Calculated properties

r²SCAN + SOC gives MnRuPtAl in #216 a Mn orbital moment for magnetization along [1 −1 1] of 0.028 μ_B, a Pt orbital moment for magnetization along [1 −1 1] of 0.033 μ_B, a Mn orbital moment for magnetization along [110] of 0.028 μ_B and a Pt orbital moment for magnetization along [110] of 0.031 μ_B.

r²SCAN + SOC predicts that KMnVBr6 in C2/c has a m_orb(Mn) for M ∥ [0.31 0 1] of 0.014 μ_B, a m_orb(V) for M ∥ [0.31 0 1] of -0.027 μ_B and a μ_orb of Mn (spins ∥ b) of 0.012 μ_B.

r²SCAN + SOC predicts that VCo4Pt in #191 has a m_orb(V) for M ∥ c of -0.017 μ_B, a m_orb(Co) for M ∥ c of 0.060 μ_B, a m_orb(Pt) for M ∥ c of 0.048 μ_B and a vanadium orbital moment m_orb for S ∥ a of -0.021 μ_B.

r²SCAN + SOC predicts that MnCoGe in #129 has a m_orb(Mn) for M ∥ c of 0.018 μ_B, a m_orb(Co) for M ∥ c of 0.015 μ_B, a m_orb(Ge) for M ∥ c of 0.003 μ_B, a manganese orbital moment m_orb for S ∥ a of 0.016 μ_B, a cobalt orbital moment m_orb for S ∥ a of 0.015 μ_B and a germanium orbital moment m_orb for S ∥ a of 0.002 μ_B.

r²SCAN + SOC predicts that Fe2Co3 in #166 has a m_orb(Fe) for M ∥ c of 0.052 μ_B and an iron orbital moment m_orb for S ∥ a of 0.054 μ_B.

r²SCAN + SOC predicts that FePd9Te2 in #123 has a m_orb(Fe) for M ∥ c of 0.042 μ_B, a m_orb(Te) for M ∥ c of -0.001 μ_B, an iron orbital moment m_orb for S ∥ a of 0.061 μ_B and a tellurium orbital moment m_orb for S ∥ a of -0.002 μ_B.

r²SCAN + SOC predicts that Ca3CrTa3N8 in #166 has a m_orb(Cr) for M ∥ [0.50 1 −0.27] of -0.021 μ_B, a m_orb(Ta) for M ∥ [0.50 1 −0.27] of -0.001 μ_B and a chromium orbital moment m_orb for S ∥ a of -0.019 μ_B.

r²SCAN + SOC gives CrFe2PtN in #123 a m_orb(Fe) for M ∥ c of 0.065 μ_B, a m_orb(N) for M ∥ c of 0.007 μ_B, a chromium orbital moment m_orb for S ∥ a of 0.001 μ_B and an iron orbital moment m_orb for S ∥ a of 0.051 μ_B.

r²SCAN + SOC gives Rb2MnCl4 in I4/mmm a m_orb(Mn) for M ∥ c of 0.005 μ_B and a Mn orbital moment for magnetization along [110] of 0.005 μ_B.

r²SCAN + SOC predicts that NiAuSe4 in #10 has a m_orb(Ni) for M ∥ [1 0 −0.64] of 0.050 μ_B and a m_orb(Au) for M ∥ [1 0 −0.64] of 0.007 μ_B.

r²SCAN + SOC predicts that TaFeRhZn in #216 has a m_orb(Rh) for M ∥ c of 0.028 μ_B, an iron orbital moment m_orb for S ∥ a of 0.043 μ_B and a rhodium orbital moment m_orb for S ∥ a of 0.013 μ_B.

r²SCAN + SOC gives Na3Cr(PO4)2 in #12 a m_orb(Cr) for M ∥ [−0.24 0.08 1] of -0.026 μ_B and a m_orb(Cr) for M ∥ [1 −0.84 0.41] of -0.026 μ_B.